Task: estimate the r²SCAN molecular dynamics result for the recoil ejection of S from the surface of copper (110) (clean starting surface, added sulfur coverage 8.4 nm⁻²) (individual trajectory of sulfur recoiling perpendicularly outward from the very top of the slab, initial kinetic energy 6.292 eV, 4 S–Cu bonds to the surface, 0 K, 0.72 nm² cell).
Answer: kinetic energy of the S along the normal (at 8.74 fs) 5.68 eV, kinetic energy of the S along the normal (at 18.4 fs) 4.46 eV, kinetic energy of the S along the normal (at 27.53 fs) 3.37 eV, kinetic energy of the S along the normal (at 40.1 fs) 2.41 eV, kinetic energy of the S along the normal (at 54.72 fs) 1.57 eV and kinetic energy of the S along the normal (at 75.26 fs) 0.88 eV

Q: What does r2SCAN give for La migration by the vacancy mechanism in cubic Sc2O3 (Ia-3) (path: the lowest for long-range travel, on Sc's site, paired with a vacancy of Sc, charge -3) (remark: not checked against measurements)?
A: The migration barrier is 2.74 eV.

Q: What does r2SCAN give for diffusion of B interstitials along the Σ3 (111) symmetric tilt boundary with [1-10] tilt axis in CsCl-type RuAl (remark: not checked against measurements; some host atoms leave their sites in the lowest form)?
A: The segregation energy from the same defect in bulk RuAl (negative if bound) is -0.12 eV.

Q: What does HSE06 (partly with r²SCAN force constants) + T-matrix and Boltzmann transport give for a W dopant on a C site in 4H-SiC (4H crystal, +2 charged defects at 1E20 cm^-3, W relaxes away from the C h-site, interstitial-like with an adjacent vacancy, no scattering by free electrons or holes, at 300 K within the RTA) (remark: the same calculation in r2SCAN missed its lab check on dopants that give free carriers; the defect's scattering is probably a little low; from a small supercell, whose images affect the defect strongly)?
A: The phonon frequency (below which 50% of the heat is carried) is 2.1 THz and the phonon mean free path (below which 50% of the heat is carried) is 530 nm.

Task: estimate the r²SCAN+rVV10 result for Sr/Zr co-substituted AlN in the layered hexagonal phase, kept flat, with cation-site fractions of 4.17% and 4.17%, respectively (0 GPa, Al44Sr2Zr2N48 quasirandom supercell, single configuration) (remark: not checked against measurements).
Answer: lattice constant a 3.347 Å and lattice constant c 4.246 Å

Q: What does DD-PBE0 on HSE06 geometries give for Li in an interstitial position neighboring an In dopant on a Hf site in baddeleyite-type HfO2 (charge -1, spin 1/2, about C1 symmetry, nucleus: Hf with 7 O at 2.08 to 2.24 Å, 3.23 Å from the atom with the most spin) (remark: hardly checked against measurements for such a metal; this charge is never the stable one; the orbital term is left out, and may be large; the isotropic part lacks core polarization)?
A: The isotropic ¹⁷⁷Hf hyperfine coupling a is -17.9 MHz and the axial ¹⁷⁷Hf hyperfine coupling b (A∥ = a + 2b) is 5.36 MHz.

Task: estimate the DD-r²SCAN result for Be on Al's site in wurtzite AlN (P63mc) (net spin 1 μB at charge 0 and 0 μB at charge -1) (remark: such values missed their lab check).
Answer: effective phonon energy (charge 0, along the 0/-1 configuration coordinate) 49 meV, relaxation energy (charge -1, from the geometry of charge 0) 1.35 eV, Huang Rhys factor (charge -1, from the geometry of charge 0) 20, effective phonon energy (charge -1, along the 0/-1 configuration coordinate) 64 meV and emission width at 0 K (electron capture at charge 0) 0.57 eV

Q: What does r²SCAN-D4/SMD//B3LYP-D4 give for the cleavage of the Si–Si bond in the Si cluster model Si(OH)3-SiH2F by HF in water (with 3 extra explicit water molecules and 1 M etchant, via an associative route) (remark: this method missed its lab check; the change with temperature is unreliable)?
A: The log10 of the Eyring rate per bond in s⁻¹ (80 °C, 1 mol/L of etchant) is 0.2.

Q: What does HSE06 on r²SCAN geometries give for an O atom (bonded to 2 Ga and 1 Zn at 1.83 to 2.01 Å) in amorphous Ga-Zn mixed oxide with a molar Ga-to-Zn ratio of 5:1 (defect-free, melt-quenched sample 7) (remark: such values missed their lab check; a learned potential made the glass)?
A: The quadrupole coupling C_Q of ¹⁷O is 6.48 MHz.

Task: estimate the DD-RSH-CAM result for W in an interstitial position in cubic ordered ZnSe0.25S0.75 (No. 215) (ordered alloy) (remark: a lower state may be missing; this method missed its lab check on levels).
Answer: zero phonon line (hole capture at charge +1) 2.25 eV, relaxation energy (hole capture at charge +1) 0.31 eV, mean phonon energy (hole capture at charge +1) 27 meV, lower bound on the Huang Rhys factor (hole capture at charge +1) 11.2, classical barrier to nonradiative capture (hole capture at charge +1) 3.06 eV and emission peak if radiative (hole capture at charge +1) 1.94 eV

Task: estimate the HSE06 ΔSCF on r²SCAN+rVV10 geometries result for a surface Zr atom (bonded to 7 O, and to O of the adsorbate; 1.2 Å below the adsorbate-free surface's top heavy atom) beside intact adsorbed tricarbonyl(1,3-cyclohexadiene)ruthenium on hydroxyl-covered monoclinic ZrO2(-111) with a bridging OH density of 4.5 × 10¹⁴ cm⁻² (adsorption density 0.75 nm⁻²) (remark: its lab check passed, but had no case like this; its calibration, in a metal, may not carry over; less sure for a transition metal in a compound).
Answer: core-level Zr 3d5/2 binding energy (from the vacuum level of the adsorbate-free surface, calibrated to one measured line) 186.68 eV

Q: What does ωB97X-D3(BJ) give for the activated complex through which MoH(O)2Cl and SiH4 exchange ligands in the gas phase to form MoH2(O)2 and SiH3Cl (on the singlet potential energy surface)?
A: The Mo-Cl distance (breaking bond) is 2.42 Å, the Mo-Cl Mayer bond order (breaking bond) is 0.59, the Si-H distance (breaking bond) is 1.72 Å, the Si-H Mayer bond order (breaking bond) is 0.39, the Mo-H distance (forming bond) is 1.80 Å and the Mo-H Mayer bond order (forming bond) is 0.54.

Q: What does PBEsol give for the band of the Mo-F stretch of F bonded to Al and Mo (mixed with the Al-F stretch of F bonded to Al and Mo; the highest in wavenumber of 3 such; one mode per cell) at the reacting site after the step MoF6 → MoF5* + F* on Al(111) with no preadsorbed species (simulation cell of 1.1 nm²) (remark: the product may have lower forms)?
A: The mean length of the stretching bonds is 2.072 Å.

Q: What does HSE06 on r²SCAN geometries give for an O atom (bonded to 4 In; 2.87 Å from the defect) at interstitial H (charge -1; as a hydroxyl; nearest metals In at 2.3 Å, In at 2.7 Å, In at 2.7 Å, In at 2.8 Å and In at 3.1 Å) in amorphous In2O3 (remark: such values missed their lab check; a learned potential made the glass; it may ionize in a larger cell; metals trap two of the electrons, and in HSE06 such forms are almost never as stable as charge +1; includes a lasting rearrangement of the glass; the sign means little, as η is near 1)?
A: The quadrupole coupling C_Q of ¹⁷O is 2.14 MHz.

Q: What does PBEsol on r²SCAN geometries give for Cu-site Mo in amorphous Cu50Ta50 (site-averaged) (remark: not checked against measurements; a learned potential made the glass; only 1 site gave a value; sites were chosen for an easy hop of the host's atom)?
A: The binding energy to a neighbouring Cu vacancy (positive if they attract) is -0.11 eV.

Q: What does HSE06 on r²SCAN geometries give for a Zn atom (neighbours O at 1.75 and 1.76 Å; nearest metal Zn at 2.78 Å; 2.42 Å from the defect) at an O vacancy (charge +2; the missing O was bonded to 4 Zn; nearest metals Zn at 2.3 Å, Zn at 2.4 Å, Zn at 2.6 Å, Zn at 3.3 Å and Zn at 3.4 Å) in amorphous Ga-Zn mixed oxide with a molar Ga-to-Zn ratio of 1:5 (remark: such values missed their lab check; a learned potential made the glass)?
A: The quadrupole coupling C_Q of ⁶⁷Zn is -68.4 MHz and the field-gradient asymmetry η is 0.09.